Simulation summary

* delta-NbH2, r²SCAN geometry: r2SCAN+SOC ρ₀λ product (constant mean free path approximation) 8.19 ×10⁻¹⁶ Ω m²